First-principles data

Crystal	Space group	Case	Method	Result
rhombohedral HoSc2Fe9	No. 166	-	r2SCAN+DMFT at 600 K with a fixed double counting	resistivity change with the assumed scattering rate scaled by 0.1 7 %; κe(600 K) from paramagnetic DMFT 13.3 W m⁻¹ K⁻¹
Li3Mn3Sn2	P4mm	-	r2SCAN+DMFT at 600 K with a fixed double counting	resistivity change with the assumed scattering rate scaled by 0.1 2 %; thermoelectric power factor S²σ of the paramagnetic phase at 600 K from DMFT 0.2 μW/(cm K²); κe(600 K) from paramagnetic DMFT 4.3 W m⁻¹ K⁻¹
rhombohedral MnGe5Te6Se	No. 160	double counting: fixed, bands: r2scan, kelvin: 600	r2SCAN+DMFT at 600 K with a fixed double counting	resistivity change with the assumed scattering rate scaled by 0.1 48 %
orthorhombic Mg2MnCu3Sb3	No. 44	double counting: fixed, bands: r2scan, kelvin: 600	r2SCAN+DMFT at 600 K with a fixed double counting	resistivity change with the assumed scattering rate scaled by 0.1 27 %; κe(600 K) from paramagnetic DMFT 5.5 W m⁻¹ K⁻¹
Ho6MgFeNi8Sb8	F-43m	double counting: fixed, bands: r2scan, kelvin: 600	r2SCAN+DMFT at 600 K with a fixed double counting	resistivity change with the assumed scattering rate scaled by 0.1 13 %; thermoelectric power factor S²σ of the paramagnetic phase at 600 K from DMFT 4.3 μW/(cm K²); κe(600 K) from paramagnetic DMFT 3.1 W m⁻¹ K⁻¹
tetragonal Fe3Ag3Au2	No. 123	double counting: fixed, bands: r2scan, kelvin: 600	r2SCAN+DMFT at 600 K with a fixed double counting	resistivity change with the assumed scattering rate scaled by 0.1 33 %; thermoelectric power factor S²σ of the paramagnetic phase at 600 K from DMFT 0.0 μW/(cm K²); electronic thermal conductivity at 600 K from DMFT 23.9 W m⁻¹ K⁻¹
L12 FePd3	Pm-3m	double counting: fixed, bands: r2scan, kelvin: 600	r2SCAN+DMFT at 600 K with a fixed double counting	resistivity change with the assumed scattering rate scaled by 0.1 43 %; κe(600 K) from paramagnetic DMFT 20.0 W m⁻¹ K⁻¹
Ba4ScCrMo2O12	R-3m	double counting: following, bands: r2scan, kelvin: 600	r2SCAN+DMFT at 600 K	resistivity change with the assumed scattering rate scaled by 0.1 28 %; thermoelectric power factor S²σ of the paramagnetic phase at 600 K from DMFT 3.9 μW/(cm K²); κe(600 K) from paramagnetic DMFT 1.6 W m⁻¹ K⁻¹